Simulation summary

1. bare W(110), methoxo(methyl)bis(methylcyclopentadienyl)hafnium adsorbed on a full inhibitor layer of aniline (bound by aniline → C6H6N* + ½ H2; 2.7 per nm²), 1.48 nm² cell: r2SCAN+rVV10 shortest distance from the molecule's H to an inhibitor's H 2.06 Å, height of the precursor's Hf above the undisturbed layer's top heavy atom 1.4 Å, net Bader charge of the adsorbed molecule -0.01 e